Formula  Symmetry  Theory  Result
triclinic RbV₂MoO₈  P-1, No. 2  DFT-HSE06  maximum absolute local magnetic moment on Mo (atomic-sphere integration) 0.47 Bohr magnetons
BaCo2AsP  I4mm  DFT-HSE06  maximum absolute local magnetic moment on Co (atomic-sphere integration) 1.07 Bohr magnetons
monoclinic K₂Co₃O₆  C2, No. 5  DFT-HSE06  maximum absolute local magnetic moment on Co (atomic-sphere integration) 1.07 Bohr magnetons
CsRbBiF6  P-31c  DFT-HSE06  maximum absolute local magnetic moment on Bi (atomic-sphere integration) 0.15 Bohr magnetons; maximum absolute local magnetic moment on F (atomic-sphere integration) 0.12 Bohr magnetons
triclinic C₇H₁₂ClCuN₅O₆  P-1, No. 2  DFT-HSE06  maximum absolute local magnetic moment on Cu (atomic-sphere integration) 0.71 Bohr magnetons
Ti5O9  P1  DFT-HSE06  maximum absolute local magnetic moment on Ti (atomic-sphere integration) 0.65 Bohr magnetons
Li4MnWO6  C2  DFT-HSE06  maximum absolute local magnetic moment on Mn (atomic-sphere integration) 4.17 Bohr magnetons
monoclinic K₂RuF₅  C2/m, No. 12  DFT-HSE06  maximum absolute local magnetic moment on Ru (atomic-sphere integration) 0.65 Bohr magnetons
cubic AgF₃  Im-3, No. 204  DFT-HSE06  maximum absolute local magnetic moment on Ag (atomic-sphere integration) 0.88 Bohr magnetons
monoclinic SrCuBe₂F₈  C2/m, No. 12  DFT-HSE06  maximum absolute local magnetic moment on Cu (atomic-sphere integration) 0.83 Bohr magnetons
CsCdMn2Br8  P-3  DFT-HSE06  maximum absolute local magnetic moment on Mn (atomic-sphere integration) 4.26 Bohr magnetons
orthorhombic Co₂(SeO₃)F₂  Pnma, No. 62  DFT-HSE06  maximum absolute local magnetic moment on Co (atomic-sphere integration) 2.64 Bohr magnetons
CuMgP2O7  P21/c  DFT-HSE06  maximum absolute local magnetic moment on Cu (atomic-sphere integration) 0.79 Bohr magnetons
Fe2PtO6  Pnnm  DFT-HSE06  maximum absolute local magnetic moment on Fe (atomic-sphere integration) 3.57 Bohr magnetons
Ag2V2O7  C2/m  DFT-HSE06  maximum absolute local magnetic moment on Ag (atomic-sphere integration) 0.48 Bohr magnetons
CeAg3Cl8  R-3m  DFT-HSE06  maximum absolute local magnetic moment on Ag (atomic-sphere integration) 0.19 Bohr magnetons; maximum absolute local magnetic moment on Cl (atomic-sphere integration) 0.17 Bohr magnetons
monoclinic Rb₂V₃F₈  C2/m, No. 12  DFT-HSE06  maximum absolute local magnetic moment on V (atomic-sphere integration) 2.27 Bohr magnetons
trigonal SrGaIrO₆  P312, No. 149  DFT-HSE06  maximum absolute local magnetic moment on Ir (atomic-sphere integration) 0.72 Bohr magnetons; maximum absolute local magnetic moment on O (atomic-sphere integration) 0.20 Bohr magnetons
Bi2MnTeO8  Cmmm  DFT-HSE06  maximum absolute local magnetic moment on Mn (atomic-sphere integration) 3.39 Bohr magnetons; maximum absolute local magnetic moment on O (atomic-sphere integration) 0.21 Bohr magnetons
trigonal NiRhF₆  P312, No. 149  DFT-HSE06  maximum absolute local magnetic moment on Ni (atomic-sphere integration) 1.77 Bohr magnetons; maximum absolute local magnetic moment on Rh (atomic-sphere integration) 0.64 Bohr magnetons
monoclinic Ca₃BiMn₄O₁₂  Pm, No. 6  DFT-HSE06  maximum absolute local magnetic moment on Mn (atomic-sphere integration) 2.90 Bohr magnetons
rhombohedral Tl₂SrVCl₆  R-3, No. 148  DFT-HSE06  maximum absolute local magnetic moment on V (atomic-sphere integration) 2.49 Bohr magnetons
monoclinic ZnV₃O₈  P2₁/m, No. 11  DFT-HSE06  maximum absolute local magnetic moment on V (atomic-sphere integration) 0.68 Bohr magnetons
gillardite (Cu₃Ni(OH)₆Cl₂)  -  DFT-HSE06  maximum absolute local magnetic moment on Ni (atomic-sphere integration) 1.72 Bohr magnetons; maximum absolute local magnetic moment on Cu (atomic-sphere integration) 0.77 Bohr magnetons
KCdCo2Br8  P1  DFT-HSE06  maximum absolute local magnetic moment on Co (atomic-sphere integration) 2.60 Bohr magnetons; maximum absolute local magnetic moment on Br (atomic-sphere integration) 0.16 Bohr magnetons
hexagonal Ca₅Pb₉MnSi₉O₃₃  P-6, No. 174  DFT-HSE06  maximum absolute local magnetic moment on Mn (atomic-sphere integration) 4.33 Bohr magnetons
tetragonal Ag₂AlSnS₄  I-4, No. 82  DFT-HSE06  maximum absolute local magnetic moment on Sn (atomic-sphere integration) 0.15 Bohr magnetons; maximum absolute local magnetic moment on S (atomic-sphere integration) 0.12 Bohr magnetons
tetragonal CaCoF₄  I4₁/a, No. 88  DFT-HSE06  maximum absolute local magnetic moment on Co (atomic-sphere integration) 2.61 Bohr magnetons
cubic TaSBr  F-43m, No. 216  DFT-HSE06  maximum absolute local magnetic moment on Ta (atomic-sphere integration) 0.33 Bohr magnetons
NiAuS2  R-3m  DFT-HSE06  maximum absolute local magnetic moment on Ni (atomic-sphere integration) 1.13 Bohr magnetons
rhombohedral Cs₄CaNi₃F₁₂  R-3m, No. 166  DFT-HSE06  maximum absolute local magnetic moment on Ni (atomic-sphere integration) 1.76 Bohr magnetons
triclinic C₁₀H₈AgN₂O₁₀V₄  P-1, No. 2  DFT-HSE06  maximum absolute local magnetic moment on V (atomic-sphere integration) 0.28 Bohr magnetons; maximum absolute local magnetic moment on O (atomic-sphere integration) 0.10 Bohr magnetons